When Na2Al2SiSb [P4mm] is calculated with PET-OMat-S (machine-learned potential), the incompressibility is 29 GPa.
We ran MACE-MPA-0 (machine-learned potential) on La3Pb [Pm-3m, #221] and found that its VRH shear modulus G is 21.06 GPa, its polycrystalline Young's modulus (Hill) is 53.26 GPa, its C11 is 53.87 GPa, its C12 is 29.59 GPa, its C44 is 30.45 GPa and its ν (Hill average) is 0.264.
We ran DFT (PBE) on ordered AlAs0.5Sb0.5 [P-4m2, #115] (remark: without LO-TO splitting) and found that its maximum zone-center phonon frequency (no LO-TO splitting) is 348 cm⁻¹.
We ran DFT (r2SCAN) on GeC (germanium carbide) [P3m1, #156] (-3% biaxial strain in the (0001) plane) and found that its lowest zone-centre optic mode frequency (negative when imaginary) is 59.17 cm⁻¹, its mean electronic dielectric constant ε∞ is 7.335, its polarization-averaged long-wavelength refractive index is 2.708 and its birefringence n∥ − n⊥ relative to the optic axis is 0.126.
We ran DFT (PBEsol) on Ti2CN [R-3m] (+0.8% uniaxial strain along [0001]) and found that its atomic volume is 9.6 Å^3/atom.
We ran MACE-MPA-0 (machine-learned potential) on Al2NP [R3m, #160] (+3% biaxial strain in the (0001) plane) (remark: without LO-TO splitting) and found that its maximum zone-center phonon frequency (no LO-TO splitting) is 644 cm⁻¹.
When AlPbTe [R-3m, #166] is calculated with rev-vdW-DF2, the heat of formation is -0.04 eV/atom.
When ordered InSe0.625S0.375 [Cm, #8] is calculated with HSE06@PBE, the calculated lowest direct bandgap is 1.248 eV.
When Zr5CuPb3 [P6_3/mcm, #193] (-0.5% biaxial strain in the (0001) plane) is calculated with MACE-MPA-0 (machine-learned potential), the atomic volume is 22.2 Å^3/atom.
When Sr2ScTaO6 [P4/mmm] is calculated with DFT (PBEsol) (remark: doubtful), the hole effective mass mh* harmonically averaged over directions is 1.518 m₀.
We ran DFT (PBEsol) on Ti3AlN [Pm-3m] (+2% uniaxial strain along [110]) and found that its atomic volume is 13.7 Å^3/atom.
We ran DFT (r2SCAN) on In2AlP2Sb [P3m1] (on the lattice of In2AlAs2Sb) (remark: doubtful) and found that its density of states N(E) averaged over approximately EF ± 0.2 eV is 0.024 states/eV per atom.
When CdZnO2 [R3m] is calculated with DFT (PBEsol), the a-axis lattice constant is 3.354 angstrom, the unit cell dimension c is 16.96 angstrom, the density ρ is 6.322 g cm⁻³, the average nearest-neighbor distance is 2.013 angstrom, the shortest center-to-vertex distance in the Cd coordination polyhedron is 2.154 angstrom and the distance from Cd to its farthest first-shell neighbor is 2.181 angstrom.
We ran DFT (LDA) on Ga2AlInAsBi3 [Cm, #8] and found that its calculated E_gap is 0.00 eV.
We ran SCAN on Te2MoO9 [P-3m1, #164] (remark: doubtful: it includes the strain energy of another functional's geometry) and found that its heat of formation is -1.26 eV/atom.
When AlWCN [P3m1, #156] is calculated with PET-OMAD-S (machine-learned potential), the C44 is 25.00 GPa, the ν (Hill average) is 0.390, the longitudinal sound velocity vl (polycrystalline) is 5.835 km/s, the polycrystalline transverse sound velocity is 2.477 km/s and the θD^el is 367.0 K.